Computed values

| crystal | symmetry | method | formation energy [eV per atom] |
|---|---|---|---|
| hexagonal KIBr2 | P63/mmc | HSE | -1.07 |